With LDA, we obtain for TiO2(B) (C2/m) ((001) in-plane biaxial strain of -1.5%) a total energy per atom referenced to zero strain of 6.643 meV per atom and an average in-plane stress (tensile positive) of -6.071 GPa. Calculations on zinc-blende AlAs ((110) in-plane biaxial strain of -0.8%) with GFN1-xTB (tight binding) yield a total energy per atom referenced to zero strain of 1.051 meV per atom and an average in-plane stress (tensile positive) of -0.969 GPa. With PET-OMat-S (machine-learned potential), we obtain for Li2CuTeS3I (Cm) ((010) in-plane biaxial strain of -1%) a total energy per atom referenced to zero strain of 0.806 meV per atom and an average in-plane stress (tensile positive) of -0.562 GPa. With GGA-PBEsol, we obtain for HfO2 (Pca21) (+1% biaxial strain in the (001) plane) (remark: doubtful) a total energy per atom referenced to zero strain of 3.025 meV per atom. Calculations on IrRh2Sn (I4/mmm) (+2.4% [001] uniaxial strain) with MACE-MPA-0 (machine-learned potential) yield a total energy per atom referenced to zero strain of 5.093 meV per atom and a uniaxial normal stress (compression negative) of 4.514 GPa. With GFN1-xTB (tight binding), we obtain for GeSi7 (Pm) (+2.4% [001] uniaxial strain) a total energy per atom referenced to zero strain of 4.805 meV per atom and a uniaxial normal stress (compression negative) of 2.875 GPa. Calculations on CoPd2Au2Cu (Pm) ((001) in-plane biaxial strain of +1%) with PET-OMat-S (machine-learned potential) yield a total energy per atom referenced to zero strain of 2.054 meV per atom and an average in-plane stress (tensile positive) of 2.107 GPa. With PET-OMat-S (machine-learned potential), we obtain for TaNbMo2As4 (Pm) (-2.4% biaxial strain in the (001) plane) a total energy per atom referenced to zero strain of 13.68 meV per atom and an average in-plane stress (tensile positive) of -5.247 GPa.